Calculated properties

[PBEsol] B3 AlSb, neutral antimony on the aluminum site, supercell of 54 atoms: average outward breathing displacement of the defect's nearest neighbours = 0.245 angstrom, maximum atomic displacement in the host lattice = 0.245 angstrom
[PBEsol] SnHgCdS₄ (space group I4̄), neutral cadmium on the mercury site, supercell of 35 atoms: average outward breathing displacement of the defect's nearest neighbours = -0.030 angstrom, maximum atomic displacement in the host lattice = 0.032 angstrom